Calculated properties

Ga$_2$Ni$_2$Ca (P4/nmm, No. 129) by r²SCAN => avg. Bader vol. (Ca) 13.3 Å³, avg. Bader vol. (Ni) 17.0 Å³, avg. Bader vol. (Ga) 17.4 Å³
BiGdO$_2$I$_2$ (P4mm, No. 99) by r²SCAN+rVV10 => avg. Bader vol. (Gd) 15.9 Å³, avg. Bader vol. (Bi) 19.3 Å³, avg. Bader vol. (O) 12.6 Å³, avg. Bader vol. (I) 42.6 Å³
TlHIBr (R3m, No. 160) by r²SCAN+rVV10 => avg. Bader vol. (Tl) 34.7 Å³, avg. Bader vol. (H) 4.8 Å³, avg. Bader vol. (I) 53.9 Å³, avg. Bader vol. (Br) 40.7 Å³
Rb4PaU3S8 (R-3m) by r²SCAN+rVV10 => avg. Bader vol. (Rb) 27.2 Å³, avg. Bader vol. (Pa) 21.2 Å³, avg. Bader vol. (U) 21.7 Å³, avg. Bader vol. (S) 31.2 Å³
AlZnRbAs$_2$ (Cmme, No. 67) by r²SCAN+rVV10 => avg. Bader vol. (Rb) 29.1 Å³, avg. Bader vol. (Zn) 18.9 Å³, avg. Bader vol. (Al) 7.5 Å³, avg. Bader vol. (As) 38.7 Å³
SrRaAs$_6$ (Cm, No. 8) by r²SCAN+rVV10 => avg. Bader vol. (Ra) 29.7 Å³, avg. Bader vol. (Sr) 20.8 Å³, avg. Bader vol. (As) 27.8 Å³
ZnY$_8$ (I4/mmm, No. 139) by r²SCAN => avg. Bader vol. (Y) 29.2 Å³, avg. Bader vol. (Zn) 38.2 Å³
Co$_2$Ba$_2$F$_{11}$ (P3$_2$, No. 145) by r²SCAN+U => avg. Bader vol. (Ba) 24.6 Å³, avg. Bader vol. (Co) 7.5 Å³, avg. Bader vol. (F) 14.4 Å³
Ga2(TeO3)3·3H2O (R3c) by r²SCAN => avg. Bader vol. (Ga) 6.9 Å³, avg. Bader vol. (H) 1.7 Å³, avg. Bader vol. (Te) 18.8 Å³, avg. Bader vol. (O) 14.6 Å³
IrLa$_6$Te$_5$ (C2/m, No. 12) by r²SCAN+rVV10 => avg. Bader vol. (La) 24.2 Å³, avg. Bader vol. (Ir) 38.2 Å³, avg. Bader vol. (Te) 43.0 Å³
Ni$_2$SrSi (P6$_3$/mmc, No. 194) by r²SCAN => avg. Bader vol. (Sr) 19.9 Å³, avg. Bader vol. (Ni) 16.9 Å³, avg. Bader vol. (Si) 19.5 Å³
SmBO3 (P-1) by r²SCAN => avg. Bader vol. (Sm) 14.8 Å³, avg. Bader vol. (B) 1.5 Å³, avg. Bader vol. (O) 14.1 Å³
Al$_7$Au$_4$La$_3$ (C2/m, No. 12) by r²SCAN => avg. Bader vol. (La) 21.6 Å³, avg. Bader vol. (Au) 32.5 Å³, avg. Bader vol. (Al) 13.6 Å³
AlScF$_6$ (Fm-3m, No. 225) by r²SCAN => avg. Bader vol. (Sc) 8.1 Å³, avg. Bader vol. (Al) 3.0 Å³, avg. Bader vol. (F) 15.3 Å³
YbB$_2$C (P4$_2$/mbc, No. 135) by r²SCAN => avg. Bader vol. (Yb) 13.4 Å³, avg. Bader vol. (B) 7.3 Å³, avg. Bader vol. (C) 13.8 Å³
Ba2SrSnSe4 (P2/m) by r²SCAN+rVV10 => avg. Bader vol. (Ba) 27.8 Å³, avg. Bader vol. (Sr) 19.8 Å³, avg. Bader vol. (Sn) 25.9 Å³, avg. Bader vol. (Se) 39.5 Å³
Tl$_2$PdRhLi$_4$ (P-4m2, No. 115) by r²SCAN => avg. Bader vol. (Li) 3.7 Å³, avg. Bader vol. (Rh) 27.9 Å³, avg. Bader vol. (Pd) 28.0 Å³, avg. Bader vol. (Tl) 29.7 Å³
Mo$_3$Nb$_2$Ti$_2$ (C2/m, No. 12) by r²SCAN => avg. Bader vol. (Ti) 10.9 Å³, avg. Bader vol. (Nb) 17.0 Å³, avg. Bader vol. (Mo) 19.8 Å³
ZrPTe (Immm, No. 71) by r²SCAN => avg. Bader vol. (Zr) 14.0 Å³, avg. Bader vol. (P) 23.7 Å³, avg. Bader vol. (Te) 32.4 Å³
TlGeVI$_6$ (P312, No. 149) by r²SCAN+U+rVV10 => avg. Bader vol. (Tl) 32.2 Å³, avg. Bader vol. (Ge) 17.4 Å³, avg. Bader vol. (V) 12.7 Å³, avg. Bader vol. (I) 46.4 Å³
TlMgAuSe2 (P2/c) by r²SCAN+rVV10 => avg. Bader vol. (Tl) 30.9 Å³, avg. Bader vol. (Mg) 6.4 Å³, avg. Bader vol. (Au) 28.1 Å³, avg. Bader vol. (Se) 33.5 Å³
Ni15O28 (P1) by r²SCAN+U => avg. Bader vol. (Ni) 7.0 Å³, avg. Bader vol. (O) 12.4 Å³
IrCoZr$_2$As$_2$ (Pm, No. 6) by r²SCAN => avg. Bader vol. (Zr) 13.9 Å³, avg. Bader vol. (Co) 14.5 Å³, avg. Bader vol. (Ir) 22.0 Å³, avg. Bader vol. (As) 21.1 Å³
IrRh$_2$Mg$_8$ (C2/m, No. 12) by r²SCAN => avg. Bader vol. (Mg) 6.6 Å³, avg. Bader vol. (Rh) 43.2 Å³, avg. Bader vol. (Ir) 49.5 Å³
Ag$_2$RhY$_3$ (P-3m1, No. 164) by r²SCAN => avg. Bader vol. (Y) 16.2 Å³, avg. Bader vol. (Rh) 30.9 Å³, avg. Bader vol. (Ag) 27.4 Å³
Zr$_5$Mg (P-62m, No. 189) by r²SCAN => avg. Bader vol. (Mg) 7.0 Å³, avg. Bader vol. (Zr) 26.3 Å³
double perovskite IrFeSr$_2$O$_6$ (C2/m, No. 12) by r²SCAN+U => avg. Bader vol. (Sr) 15.6 Å³, avg. Bader vol. (Fe) 7.3 Å³, avg. Bader vol. (Ir) 10.8 Å³, avg. Bader vol. (O) 12.1 Å³
GaNiCo$_2$ (Cmcm, No. 63) by r²SCAN => avg. Bader vol. (Co) 11.1 Å³, avg. Bader vol. (Ni) 11.6 Å³, avg. Bader vol. (Ga) 11.6 Å³
Ni$_2$Y$_8$S (C2/m, No. 12) by r²SCAN => avg. Bader vol. (Y) 25.3 Å³, avg. Bader vol. (Ni) 33.8 Å³, avg. Bader vol. (S) 27.0 Å³
C$_8$H$_9$I$_3$O$_2$Te (P-1, No. 2) by r²SCAN+rVV10 => avg. Bader vol. (C) 10.1 Å³, avg. Bader vol. (H) 6.8 Å³, avg. Bader vol. (O) 14.3 Å³, avg. Bader vol. (Te) 28.8 Å³, avg. Bader vol. (I) 47.1 Å³
Sr2Sb2O5 (Pnma) by r²SCAN => avg. Bader vol. (Sr) 17.6 Å³, avg. Bader vol. (Sb) 22.3 Å³, avg. Bader vol. (O) 17.0 Å³
OsFeSc (Imma, No. 74) by r²SCAN => avg. Bader vol. (Sc) 10.7 Å³, avg. Bader vol. (Fe) 14.0 Å³, avg. Bader vol. (Os) 22.4 Å³